{"compound": "amorphous In-Zn oxide (In:Zn = 2:1)", "system": "O atom (bonded to 4 In at 2.14 to 2.22 Å), defect-free, quenched sample 8", "method": "HSE06 on r2SCAN geometries", "remark": "such values missed their lab check; a learned potential made the glass", "quadrupole coupling C_Q of ¹⁷O [MHz]": 2.08}
{"compound": "amorphous In-Ga oxide (In:Ga = 2:1)", "system": "O atom (bonded to 3 In and 1 Ga; 2.97 Å from the defect) at interstitial H (charge +1; as a hydroxyl; nearest metals In at 2.5 Å, In at 2.6 Å, In at 2.7 Å, In at 2.7 Å and Ga at 3.2 Å)", "method": "HSE06 on r2SCAN geometries", "remark": "such values missed their lab check; a learned potential made the glass", "quadrupole coupling C_Q of ¹⁷O [MHz]": 2.79}
{"compound": "amorphous phase of In-Ga-Zn-O with 3:2:1 cation stoichiometry", "system": "O atom (bonded to 2 In and 1 Ga; 2.63 Å from the defect) at an O vacancy holding two H (charge +2; as one H on metal and a hydroxyl; the missing O was bonded to 3 In and 1 Ga; nearest metals In at 2.1 Å, In at 2.2 Å, Ga at 2.4 Å, In at 2.4 Å and Ga at 3.7 Å)", "method": "r2SCAN", "remark": "such values missed their lab check; a learned potential made the glass", "quadrupole coupling C_Q of ¹⁷O [MHz]": 5.08, "field-gradient asymmetry η": 0.64}
{"compound": "amorphous phase of In-Ga-Zn-O with 1:2:1 cation stoichiometry", "system": "O atom (bonded to 1 In, 1 Ga and 1 Zn; 2.64 Å from the defect) at an O vacancy holding one H (charge +1; as H on metal; the missing O was bonded to 1 In and 2 Ga; nearest metals Ga at 1.9 Å, In at 2.1 Å, Ga at 2.4 Å, Zn at 2.8 Å and In at 3.6 Å)", "method": "r2SCAN", "remark": "such values missed their lab check; a learned potential made the glass", "quadrupole coupling C_Q of ¹⁷O [MHz]": 2.55, "field-gradient asymmetry η": 0.86}